Task: estimate the PBEsol result for a neutral Ni-site vacancy in orthorhombic Cu5Ag2Ni in Pmmm (32-atom supercell, referenced to the pure elements).
Answer: formation energy 1.27 eV

Q: What does rVV10 give for Ge14Sb2Se19 in P1 (close pair)?
A: The near-Fermi-level density of states (DOS, window half-width ≈ 0.4 eV) is 0.371 states/eV per atom.

Task: estimate the PBEsol result for the (11-20) surface of BeZn4S3Te2 in R3m (5.9 Å film).
Answer: electron affinity (EA) 3.90 eV

Q: What does r²SCAN give for Ca2GeO4 in Fddd?
A: The directional harmonic mean hole mass ⟨1/m_h*⟩⁻¹ is 1.617 m_e, the shear modulus (VRH average) is 44.88 GPa, the VRH-averaged elastic modulus E is 117.3 GPa, the polycrystalline Poisson's ratio ν (Hill average) is 0.307, the longitudinal acoustic velocity (polycrystalline average) is 6.607 km s⁻¹ and the transverse acoustic velocity v_T in polycrystalline form is 3.487 km s⁻¹.

Q: What does PBEsol give for a (110)-oriented tetragonal Zn4Cr surface in I4/m (8.4-Å-thick slab)?
A: The surface formation energy is 1.13 J/m^2.

Task: estimate the HSE06 result for a (110)-oriented tetragonal Nb4TaCN4 surface in I4mm (4.4-Å-thick slab).
Answer: near-Fermi-level density of states (DOS, window half-width ≈ 0.2 eV) 0.343 states/eV per atom

Task: estimate the HSE06 result for hexagonal AlPtMg2 in P6_3/mmc.
Answer: near-Fermi-level density of states (DOS, window half-width ≈ 0.2 eV) 0.247 states/eV per atom

Q: What does TASK give for tetragonal V3B2 in P4/mbm?
A: The near-Fermi-level density of states (DOS, window half-width ≈ 0.4 eV) is 0.341 states/eV per atom.

Task: estimate the PBEsol result for a (100)-oriented tetragonal SnPb4S5 surface in I4/m (13.9-Å-thick slab).
Answer: IP 4.22 eV

Q: What does PBEsol give for a neutral Hf-site vacancy (site 3 of 4) in orthorhombic Zr2Hf4C3N3 in Pmm2 (24-atom supercell, referenced to the pure elements)?
A: The formation energy is 6.76 eV.

Q: What does WC give for tetragonal Cu2RhTi in I4/mmm?
A: The mean atomic volume is 12.9 Å³ per atom.

Q: What does PBEsol give for rhombohedral Al2Ti5N3 in R-3m?
A: The near-Fermi-level density of states (DOS, window half-width ≈ 0.4 eV) is 0.452 states/eV per atom.